Within PBE0, Mg3Pb2Se6Sn in C2/m, No. 12 (remark: doubtful: it includes the strain energy of another functional's geometry) is found to have a PbMgSe2–SnMgSe2 mixing energy (R-3m endmembers as reference) of 0.543 meV atom⁻¹.